formula; symmetry; system; theory; 3rd-order/2nd-order force ratio in percent for thermal displacements with classical statistics; 100 × τ_4ph⁻¹/τ_total⁻¹ for heat-carrying modes; off-diagonal contribution to lattice thermal conductivity in percent
monoclinic molybdenum ferrite; C2/m, No. 12; at 600 K; r²SCAN+U; 26; 7; 7
tetragonal ZnBiO2F; P4mm, No. 99; at 300 K; r²SCAN+rVV10; 17; 16; 6
GaTi2C MAX phase; -; at 600 K; r2SCAN meta-GGA; 18; 11; 1
Cu2GaAlSe2S2; C2; at 600 K; r2SCAN meta-GGA; 29; 22; 6
cubic Rh3Nb; Pm-3m, No. 221; at 300 K; r2SCAN meta-GGA; 14; 28; 0.00
cubic IrPTe; P213, No. 198; at 600 K; r2SCAN meta-GGA; 15; 9; 0.00
Ba3LaBiS6; R-3c; at 600 K; r²SCAN+rVV10; 25; 9; 34
CuCoAlO4; P4122; at 600 K; r²SCAN+U; 21; 5; 6